{"formula": "FeNi2", "sg": "Cmcm", "xc": "r2SCAN + spin-orbit coupling", "magnetic anisotropy constant [MJ/m³]": 0.12, "magnetic anisotropy energy [meV per magnetic atom]": 0.0081, "magnetic anisotropy field [T]": 0.19, "magnetic hardness parameter": 0.24, "bound on the energy product [kJ/m³]": 207}
{"formula": "MnFe2AlC", "sg": "C2/m", "xc": "r2SCAN + spin-orbit coupling", "magnetic anisotropy constant [MJ/m³]": 0.95, "magnetic anisotropy energy [meV per magnetic atom]": 0.11}
{"formula": "Nb6FeCu", "sg": "I4/mmm", "xc": "r2SCAN + spin-orbit coupling", "magnetic anisotropy constant [MJ/m³]": 0.15, "magnetic anisotropy energy [meV per magnetic atom]": 0.12}
{"formula": "CuNiMnSe3", "sg": "P21/m", "xc": "r2SCAN + spin-orbit coupling", "magnetic anisotropy constant [MJ/m³]": 0.41, "magnetic anisotropy energy [meV per magnetic atom]": 0.15, "magnetic anisotropy field [T]": 4.2, "magnetic hardness parameter": 2.93, "bound on the energy product [kJ/m³]": 12}
{"formula": "Ti3WCo2", "sg": "P4/mmm", "xc": "r2SCAN + spin-orbit coupling", "magnetic anisotropy constant [MJ/m³]": -0.38, "magnetic anisotropy energy [meV per magnetic atom]": -0.10}
{"formula": "Cs2LiMoF6", "sg": "Fm-3m", "xc": "r2SCAN + spin-orbit coupling", "magnetic anisotropy constant [MJ/m³]": -0.0076, "magnetic anisotropy energy [meV per magnetic atom]": -0.0077}
{"formula": "Ac2MgFeO6", "sg": "C2/m", "xc": "r2SCAN + spin-orbit coupling", "magnetic anisotropy constant [MJ/m³]": 1.33, "magnetic anisotropy energy [meV per magnetic atom]": 1.0, "magnetic anisotropy field [T]": 8.9, "magnetic hardness parameter": 3.46, "bound on the energy product [kJ/m³]": 28}
{"formula": "ScZrCo2Al", "sg": "Imm2", "xc": "r2SCAN + spin-orbit coupling", "magnetic anisotropy constant [MJ/m³]": 0.094, "magnetic anisotropy energy [meV per magnetic atom]": 0.023}
{"formula": "FeCo7Rh2", "sg": "P-1", "xc": "r2SCAN + spin-orbit coupling", "magnetic anisotropy constant [MJ/m³]": 0.097, "magnetic anisotropy energy [meV per magnetic atom]": 0.0089, "magnetic anisotropy field [T]": 0.14, "magnetic hardness parameter": 0.20, "bound on the energy product [kJ/m³]": 179}
{"formula": "V4Rh4Pd5", "sg": "I4/m", "xc": "r2SCAN + spin-orbit coupling", "magnetic anisotropy constant [MJ/m³]": 0.029, "magnetic anisotropy energy [meV per magnetic atom]": 0.0083}
{"formula": "Fe2PdP", "sg": "Cmcm", "xc": "r2SCAN + spin-orbit coupling", "magnetic anisotropy constant [MJ/m³]": 0.42, "magnetic anisotropy energy [meV per magnetic atom]": 0.066}
{"formula": "Y2FeCuC", "sg": "P4/mmm", "xc": "r2SCAN + spin-orbit coupling", "magnetic anisotropy constant [MJ/m³]": -0.11, "magnetic anisotropy energy [meV per magnetic atom]": -0.061}
{"formula": "NbMnPt6", "sg": "P4/mmm", "xc": "r2SCAN + spin-orbit coupling", "magnetic anisotropy constant [MJ/m³]": 0.64, "magnetic anisotropy energy [meV per magnetic atom]": 0.49, "magnetic anisotropy field [T]": 3.4, "magnetic hardness parameter": 1.88, "bound on the energy product [kJ/m³]": 45}
{"formula": "Mn3Co5", "sg": "Cmmm", "xc": "r2SCAN + spin-orbit coupling", "magnetic anisotropy constant [MJ/m³]": 0.14, "magnetic anisotropy energy [meV per magnetic atom]": 0.010, "magnetic anisotropy field [T]": 0.15, "magnetic hardness parameter": 0.18, "bound on the energy product [kJ/m³]": 259}
{"formula": "VFePd4", "sg": "Pmmm", "xc": "r2SCAN + spin-orbit coupling", "magnetic anisotropy constant [MJ/m³]": 0.14, "magnetic anisotropy energy [meV per magnetic atom]": 0.037, "magnetic anisotropy field [T]": 1.2, "magnetic hardness parameter": 1.42, "bound on the energy product [kJ/m³]": 17}
{"formula": "TiFe3Rh4", "sg": "P4/mmm", "xc": "r2SCAN + spin-orbit coupling", "magnetic anisotropy constant [MJ/m³]": -0.51, "magnetic anisotropy energy [meV per magnetic atom]": -0.12}
{"formula": "Fe2Co5", "sg": "C2/m", "xc": "r2SCAN + spin-orbit coupling", "magnetic anisotropy constant [MJ/m³]": 0.11, "magnetic anisotropy energy [meV per magnetic atom]": 0.0078, "magnetic anisotropy field [T]": 0.12, "magnetic hardness parameter": 0.17, "bound on the energy product [kJ/m³]": 210}
{"formula": "Ni4PtSe8", "sg": "C2/m", "xc": "r2SCAN + spin-orbit coupling", "magnetic anisotropy constant [MJ/m³]": 0.085, "magnetic anisotropy energy [meV per magnetic atom]": 0.065}
{"formula": "CrNi9Cu2", "sg": "P4/mmm", "xc": "r2SCAN + spin-orbit coupling", "magnetic anisotropy constant [MJ/m³]": 0.18, "magnetic anisotropy energy [meV per magnetic atom]": 0.030, "magnetic anisotropy field [T]": 0.76, "magnetic hardness parameter": 0.79, "bound on the energy product [kJ/m³]": 74}
{"formula": "Mn3C2", "sg": "R-3c", "xc": "r2SCAN + spin-orbit coupling", "magnetic anisotropy constant [MJ/m³]": 0.21, "magnetic anisotropy energy [meV per magnetic atom]": 0.021, "magnetic anisotropy field [T]": 0.32, "magnetic hardness parameter": 0.31, "bound on the energy product [kJ/m³]": 337}
{"formula": "Ni7Pt3", "sg": "Pmm2", "xc": "r2SCAN + spin-orbit coupling", "magnetic anisotropy constant [MJ/m³]": 1.01, "magnetic anisotropy energy [meV per magnetic atom]": 0.11, "magnetic anisotropy field [T]": 4.0, "magnetic hardness parameter": 1.78, "bound on the energy product [kJ/m³]": 80}
{"formula": "Mn2FeRh3", "sg": "P4/mmm", "xc": "r2SCAN + spin-orbit coupling", "magnetic anisotropy constant [MJ/m³]": -0.28, "magnetic anisotropy energy [meV per magnetic atom]": -0.048}
{"formula": "Co2MnIn", "sg": "P4/mmm", "xc": "r2SCAN + spin-orbit coupling", "magnetic anisotropy constant [MJ/m³]": -0.22, "magnetic anisotropy energy [meV per magnetic atom]": -0.025}
{"formula": "V2Se3S", "sg": "Pm", "xc": "r2SCAN + spin-orbit coupling", "magnetic anisotropy constant [MJ/m³]": 0.26, "magnetic anisotropy energy [meV per magnetic atom]": 0.095, "magnetic anisotropy field [T]": 3.0, "magnetic hardness parameter": 2.62, "bound on the energy product [kJ/m³]": 9}